Calculated properties

| formula | symmetry | case | method | remark | γ_surf [J/m^2] |
|---|---|---|---|---|---|
| (100)-oriented Zr4NbN4 surface | I4/m, #87 | 3.5 Å film | r²SCAN+D3(BJ)+SOC | doubtful: it includes the strain energy of another functional's geometry | 2.50 |